First-principles data

BaSrPdZn (R3m) by PBEsol → atomic volume 33.9 A^3/atom
InGa₃Te₂Se₂ (R3m), biaxially strained by +1% in the (0001) plane, cell otherwise fixed by r2SCAN+D3(BJ) → lowest Γ-point phonon frequency excluding acoustic modes (imaginary reported as negative) 17.27 1/cm